Calculated properties

According to r²SCAN, Ti$_2$Mn$_3$Ga (P6$_3$/mmc) has a volume-normalized absorption cross section of a small nanosphere in water (400–700 nm) of 13 μm²/μm³ and a volume-normalized absorption cross section of a small nanosphere in water (700–1350 nm) of 4.0 μm²/μm³.

According to r²SCAN, NbRhGe (P$\bar{6}$m2) has a volume-normalized absorption cross section of a small nanosphere in water (400–700 nm) of 8.9 μm²/μm³ and a volume-normalized absorption cross section of a small nanosphere in water (700–1350 nm) of 2.7 μm²/μm³.